We ran r2SCANh on CaGe₄O₉ (space group C2, #5) and found that its formation energy per atom is -2.07 eV atom⁻¹.

We ran r2SCAN, with independent particles on B1 DyAs and found that its optical constant k of the film at 193 nm is 2.25 and its optical constant n of the film at a wavelength of 193 nm is 1.76.